First-principles data

rev-vdW-DF2 predicts that a 2D sheet of Ge3Se4Sn (P2_1/m) (1 layer) has a theoretical Eg (direct) of 1.151 eV.

DFT (PBE) predicts that the (110) surface of rock-salt BaO (Fm-3m) (11.7 Å film) has an electron affinity χ of 1.13 eV. Experimentally, BaO (Fm-3m) has an electron affinity of 1 eV.

DFT (PBE) predicts that Br6Cs2GePb (Fm-3m) (remark: doubtful: it includes the strain energy of another functional's geometry) has a ΔEf of -1.32 eV per atom.

AM05 predicts that a Sn_Sb center in Ga3S4Sb (I4/mmm) (1 in 4) has an electronic DOS in a window of about ±0.4 eV centered on the Fermi energy of 0.388 states/eV per atom.

DFT (PBEsol) gives SiO2 (I41/amd) a cell length a of 3.516 angstrom and a c of 8.496 angstrom.

DFT (LDA) predicts that AlCuPt2 (P4/mmm) has an electronic DOS in a window of about ±0.4 eV centered on the Fermi energy of 0.204 states/eV per atom.

r²SCAN+D3(BJ) predicts that a neutral Nb-on-Ti antisite in NbTiS4 (P-6m2) (24-atom cell) (remark: doubtful: the cells may differ in a second way, such as a distortion that only some of them made, so their differences needn't come from the stated change) has a displacement d_max of the most displaced host atom of 0.060 angstrom.

DFT (PBEsol) predicts that an O_F center (next to 1 Co) in CoF4Na (Cmmm) (25% O) (remark: doubtful) has a theoretical largest spacing between adjacent energy levels near the Fermi level of 0.650 eV and a theoretical E_LUMO − E_HOMO of 0.650 eV.

DFT (PBEsol) predicts that Ir2MoSi2Zr (Pmc2_1) has a ΔEf of -0.89 eV per atom.

DFT (r2SCAN) gives CuFPSn (P4/mmm) an electronic DOS in a window of about ±0.4 eV centered on the Fermi energy of 0.161 states/eV per atom.

DFT (PBE) predicts that GaN5Sc4 (R-3m) has an atomic volume of 11.1 Å³/atom.

MACE-MPA-0 (machine-learned potential) predicts that a Pt_Au center in L12 Ag3Au (1 in 8) has a substitution energy E_sub of 0.16 eV.